First-principles data

We ran DFT-HSE06 on argutite (germanium dioxide) and found that its length of lattice vector a is 4.409 angstrom and its c-axis lattice parameter is 2.862 angstrom. In the lab, GeO2 (P42/mnm) shows a = 4.403, c = 2.865 Å (rutile). We ran DFT-PBEsol on As substituting for O (site 2 of 2) in PdSO4 (C2/c) (1 in 32) and found that its length of lattice vector a is 7.169 angstrom, its unit-cell parameter b is 6.772 angstrom, its c-axis lattice parameter is 7.516 angstrom, its average distance from the dopant site to its nearest neighbor is 2.285 angstrom and its lattice volume change on a per-atom basis is 2.643 %. We ran DFT-r2SCAN on the B_Te defect in NiAs-type scandium monotelluride (with 12.5% boron) and found that its length of lattice vector a is 4.101 angstrom, its c-axis lattice parameter is 6.768 angstrom, its mean dopant-site bond length (CN = 6) is 2.495 angstrom and its lattice volume change on a per-atom basis is -4.120 %. When the Sc_Ir defect in Ge4 Ir1 (P3_121) (with 16.7% scandium) is calculated with DFT-r2SCAN, the length of lattice vector a is 6.229 angstrom, the c-axis lattice parameter is 8.066 angstrom, the mean dopant-site bond length (CN = 8) is 2.804 angstrom and the lattice volume change on a per-atom basis is 2.882 %. When Al1 Ba3 N3 (P6_3/m) is calculated with DFT-r2SCAN, the length of lattice vector a is 8.152 angstrom and the c-axis lattice parameter is 5.636 angstrom. When a sheet of Co1 Mn2 O6 is calculated with DFT-PBEsol (remark: not the ground state), the length of lattice vector a is 2.825 angstrom, the unit-cell parameter b is 14.59 angstrom and the z_max − z_min of the atomic positions is 1.933 angstrom. We ran DFT-r2SCAN on Ru3CoNi2Al6 (I4/mmm) and found that its length of lattice vector a is 4.126 angstrom and its c-axis lattice parameter is 17.50 angstrom. We ran DFT-r2SCAN on the Ge_V defect in zinc orthovanadate (Cmce) (site fraction 1/4) and found that its length of lattice vector a is 6.028 angstrom, its unit-cell parameter b is 11.52 angstrom, its c-axis lattice parameter is 8.245 angstrom, its mean dopant-site bond length (CN = 4) is 1.774 angstrom and its lattice volume change on a per-atom basis is -0.583 %. When Ba1 Ca1 Sb2 Zn1 (Cmc2_1) is calculated with DFT-r2SCAN, the length of lattice vector a is 4.659 angstrom, the unit-cell parameter b is 18.32 angstrom and the c-axis lattice parameter is 7.413 angstrom. When Ca4Rh3H12 (Im-3m) is calculated with DFT-r2SCAN, the length of lattice vector a is 7.253 angstrom. We ran DFT-r2SCAN on the Sb_Si defect (next to 3 Fe, 1 Si and 5 Ti) in Fe1 Si2 Ti2 (C2/m) (site fraction 1/12) and found that its length of lattice vector a is 9.410 angstrom, its unit-cell parameter b is 3.808 angstrom, its c-axis lattice parameter is 8.964 angstrom, its mean dopant-site bond length (CN = 9) is 2.626 angstrom and its lattice volume change on a per-atom basis is 2.691 %. When Nb substituting for V in BaMgAg2V2O8 (P-3) (1 in 6) is calculated with DFT-r2SCAN, the length of lattice vector a is 5.540 angstrom, the c-axis lattice parameter is 7.231 angstrom, the mean dopant-site bond length (CN = 4) is 1.850 angstrom and the lattice volume change on a per-atom basis is 1.351 %.